Relaxed structures from a DFT study of HfCp(NMe2)3 adsorbed on bare α-quartz SiO2(0001), closed by siloxane bridges

They can include metastable forms and reference structures, such as a clean host or a free molecule. Learned potentials proposed many of the starting structures, and made any amorphous part.

A slab (C11H37HfN3O77Si35), relaxed in r2SCAN+rVV10 with the first 56 atoms held:
164
Lattice="12.8783 0 0 -6.4392 11.153 0 0 0 32" pbc="T T F"
O 4.898 0.035 5
H 0.004 0.703 5.009
O 0.299 1.628 5
H 8.283 2.296 5.009
O 8.578 3.221 5
H 3.683 3.89 5.009
O 3.978 4.815 5
H -0.916 5.483 5.009
O -0.621 6.408 5
H 7.363 7.076 5.009
O 7.658 8.001 5
H 2.764 8.669 5.009
O 3.058 9.595 5
H -1.836 10.263 5.009
H 6.634 0.006 5.192
H 2.035 1.599 5.192
H 10.314 3.192 5.192
H 5.714 4.786 5.192
H 1.115 6.379 5.192
H -3.485 7.972 5.192
H 4.794 9.565 5.192
O 7.541 0.274 5.441
O 2.942 1.867 5.441
O -1.658 3.46 5.441
O 6.621 5.053 5.441
O 2.022 6.647 5.441
O -2.578 8.24 5.441
O 5.701 9.833 5.441
Si 4.106 0.968 6.098
Si -0.493 2.562 6.098
Si 7.786 4.155 6.098
Si 3.187 5.748 6.098
Si -1.413 7.341 6.098
Si 6.866 8.935 6.098
Si 2.267 10.528 6.098
O 9.677 0.513 6.697
O 5.077 2.107 6.697
O 0.478 3.7 6.697
O 8.757 5.293 6.697
O 4.157 6.887 6.697
O -0.442 8.48 6.697
O -5.042 10.073 6.697
O -0.869 1.538 7.291
O 7.41 3.131 7.291
O 2.81 4.724 7.291
O -1.789 6.317 7.291
O 6.49 7.911 7.291
O 1.891 9.504 7.291
O -2.709 11.097 7.291
Si 10.744 0.739 7.89
Si 6.144 2.333 7.89
Si 1.545 3.926 7.89
Si -3.054 5.519 7.89
Si 5.224 7.113 7.89
Si 0.625 8.706 7.89
Si -3.974 10.299 7.89
O 6.547 0.883 8.461
O 1.95 2.474 8.452
O 10.222 4.066 8.458
O 5.622 5.658 8.451
O 1.023 7.255 8.462
O -3.566 8.849 8.457
O 4.703 10.438 8.456
O 10.158 1.574 9.136
O 5.541 3.164 9.129
O 0.956 4.761 9.135
O -3.645 6.357 9.133
O 4.631 7.945 9.134
O 0.036 9.543 9.133
O -4.567 11.134 9.133
Si 1.864 1.482 9.714
Si 10.144 3.075 9.72
Si 5.535 4.664 9.71
Si 0.943 6.26 9.723
Si -3.654 7.858 9.72
Si 4.618 9.446 9.718
Si 0.024 11.042 9.721
O 7.705 0.243 10.694
O 0.549 1.596 10.658
O 3.107 1.833 10.686
O 8.833 3.173 10.672
O -1.493 3.438 10.69
O 4.224 4.774 10.662
O 6.785 5.007 10.674
O -0.368 6.363 10.675
O 2.186 6.615 10.695
O 7.912 7.979 10.666
O -2.41 8.204 10.694
O 3.304 9.554 10.666
O 5.858 9.797 10.691
O -1.288 11.144 10.672
Si 7.831 0.316 12.309
Si 0.507 1.432 12.282
Si 3.232 1.911 12.301
Si 8.789 3.022 12.296
Si -1.366 3.505 12.306
Si 4.188 4.619 12.286
Si 6.92 5.094 12.286
Si -0.41 6.212 12.301
Si 2.314 6.692 12.31
Si 7.869 7.81 12.292
Si -2.287 8.282 12.31
Si 3.267 9.4 12.29
Si 5.992 9.872 12.306
Si -1.331 10.991 12.297
O 8.863 1.471 12.716
O 4.264 3.068 12.703
O -0.335 4.66 12.716
O 7.955 6.251 12.665
O 3.35 7.849 12.706
O -1.256 9.44 12.713
O -5.848 11.031 12.682
O -0.84 2.083 12.846
O 7.44 3.679 12.849
O 3.761 0.496 12.855
O 6.378 0.596 12.94
O 1.777 2.189 12.929
O 10.059 3.781 12.939
O 2.849 5.277 12.86
O 5.465 5.377 12.918
O -1.757 6.867 12.862
O 0.861 6.97 12.941
O 6.514 8.451 12.852
O -3.74 8.565 12.939
O 1.922 10.053 12.859
O 4.537 10.159 12.935
H -4.396 10.957 14.811
H 8.634 5.36 14.946
H 4.994 6.691 14.867
H -0.238 0.617 15.115
H 4.198 9.199 15.332
H 6.919 5.402 15.385
H -2.752 7.106 15.695
C 7.93 5.552 15.765
C 4.827 7.128 15.839
H -3.79 9.64 15.805
C -4.441 10.518 15.815
C 12.661 0.172 16.12
C 4.4 8.451 16.083
N -5.802 10.161 16.18
N 8.103 6.887 16.302
H 5.196 11.082 16.396
H 2.427 0.096 16.519
H 8.12 4.782 16.531
C -3.366 7.088 16.609
H 0.134 0.962 16.804
Hf 6.774 8.305 16.99
C 5.021 6.495 17.093
H 5.358 5.481 17.248
H -2.979 6.274 17.241
H -3.206 8.021 17.152
C 4.34 8.643 17.483
H 4.064 9.555 17.993
C 4.721 7.431 18.109
N 7.621 8.654 18.816
H -5.342 10.745 18.815
H 7.83 6.594 19.173
H 4.782 7.258 19.173
C -5.14 9.921 19.501
C 7.913 7.548 19.703
H -4.129 10.06 19.914
H -3.943 7.614 20.104
H 7.036 10.002 20.347
H 7.229 7.514 20.567

A slab (C11H37HfN3O77Si35), relaxed in r2SCAN+rVV10 with the first 56 atoms held:
164
Lattice="12.8783 0 0 -6.4392 11.153 0 0 0 32" pbc="T T F"
O 4.898 0.035 5
H 0.004 0.703 5.009
O 0.299 1.628 5
H 8.283 2.296 5.009
O 8.578 3.221 5
H 3.683 3.89 5.009
O 3.978 4.815 5
H -0.916 5.483 5.009
O -0.621 6.408 5
H 7.363 7.076 5.009
O 7.658 8.001 5
H 2.764 8.669 5.009
O 3.058 9.595 5
H -1.836 10.263 5.009
H 6.634 0.006 5.192
H 2.035 1.599 5.192
H 10.314 3.192 5.192
H 5.714 4.786 5.192
H 1.115 6.379 5.192
H -3.485 7.972 5.192
H 4.794 9.565 5.192
O 7.541 0.274 5.441
O 2.942 1.867 5.441
O -1.658 3.46 5.441
O 6.621 5.053 5.441
O 2.022 6.647 5.441
O -2.578 8.24 5.441
O 5.701 9.833 5.441
Si 4.106 0.968 6.098
Si -0.493 2.562 6.098
Si 7.786 4.155 6.098
Si 3.187 5.748 6.098
Si -1.413 7.341 6.098
Si 6.866 8.935 6.098
Si 2.267 10.528 6.098
O 9.677 0.513 6.697
O 5.077 2.107 6.697
O 0.478 3.7 6.697
O 8.757 5.293 6.697
O 4.157 6.887 6.697
O -0.442 8.48 6.697
O -5.042 10.073 6.697
O -0.869 1.538 7.291
O 7.41 3.131 7.291
O 2.81 4.724 7.291
O -1.789 6.317 7.291
O 6.49 7.911 7.291
O 1.891 9.504 7.291
O -2.709 11.097 7.291
Si 10.744 0.739 7.89
Si 6.144 2.333 7.89
Si 1.545 3.926 7.89
Si -3.054 5.519 7.89
Si 5.224 7.113 7.89
Si 0.625 8.706 7.89
Si -3.974 10.299 7.89
O 6.549 0.88 8.452
O 1.941 2.472 8.456
O 10.225 4.068 8.46
O 5.619 5.659 8.456
O 1.022 7.254 8.46
O -3.568 8.847 8.453
O 4.704 10.439 8.456
O 10.156 1.575 9.135
O 5.549 3.165 9.133
O 0.955 4.761 9.134
O -3.65 6.354 9.131
O 4.635 7.947 9.135
O 0.037 9.542 9.134
O -4.563 11.133 9.136
Si 1.861 1.482 9.719
Si 10.143 3.075 9.722
Si 5.536 4.665 9.716
Si 0.941 6.26 9.722
Si -3.657 7.854 9.713
Si 4.62 9.448 9.718
Si 0.024 11.044 9.715
O 7.705 0.25 10.687
O 0.549 1.584 10.671
O 3.104 1.845 10.687
O 8.831 3.179 10.672
O -1.493 3.431 10.694
O 4.227 4.77 10.67
O 6.783 5.016 10.683
O -0.37 6.362 10.674
O 2.186 6.616 10.691
O 7.904 7.97 10.655
O -2.412 8.197 10.686
O 3.308 9.553 10.667
O 5.862 9.804 10.69
O -1.291 11.152 10.659
Si 7.829 0.324 12.302
Si 0.507 1.434 12.297
Si 3.23 1.915 12.302
Si 8.787 3.03 12.297
Si -1.367 3.504 12.31
Si 4.189 4.619 12.296
Si 6.912 5.1 12.296
Si -0.414 6.212 12.3
Si 2.312 6.691 12.307
Si 7.865 7.812 12.279
Si -2.285 8.283 12.301
Si 3.265 9.401 12.292
Si 5.989 9.88 12.304
Si -1.335 10.993 12.283
O 8.858 1.478 12.714
O 4.265 3.067 12.712
O -0.337 4.661 12.716
O 7.947 6.259 12.682
O 3.34 7.851 12.71
O -1.252 9.441 12.692
O -5.855 11.033 12.707
O 3.755 0.492 12.84
O 1.918 10.059 12.848
O 6.372 0.601 12.929
O -0.841 2.086 12.857
O 1.778 2.194 12.934
O 7.441 3.688 12.857
O 10.057 3.786 12.94
O 2.843 5.276 12.858
O 5.461 5.381 12.931
O -1.76 6.869 12.862
O 0.859 6.969 12.937
O 6.522 8.464 12.854
O -3.743 8.578 12.914
O 4.536 10.159 12.935
H 0.488 9.064 14.719
H -4.201 10.363 14.742
H 8.966 6.571 15.074
H 4.123 0.984 15.438
H 8.103 8.073 15.443
H 6.956 0.211 15.59
H -0.435 7.823 15.572
C 0.189 8.707 15.712
C -4.039 10.755 15.734
C 8.658 7.246 15.885
C 3.392 0.542 16.098
H 1.106 8.396 16.237
H -1.944 5.958 16.303
H 7.967 6.676 16.528
N -0.524 9.729 16.453
N -3.075 7.72 16.627
C 0.276 10.93 16.573
C -4.766 10.416 16.904
H -5.586 9.715 16.962
C -2.317 6.582 17.13
H 1.232 10.726 17.079
H 6.198 0.543 17.156
Hf -2.387 9.54 17.256
C 3.291 0.768 17.491
H -1.457 6.909 17.719
H -2.936 5.939 17.773
C -4.218 11.135 17.986
H 3.915 1.425 18.079
H -4.541 11.086 19.015
N -1.913 9.159 19.21
H 0.127 9.626 19.17
H -3.889 8.556 19.609
C -0.647 9.333 19.881
C -2.945 8.738 20.133
H -0.32 8.401 20.37
H -2.67 7.801 20.64
H -0.697 10.102 20.668
H -3.137 9.487 20.918
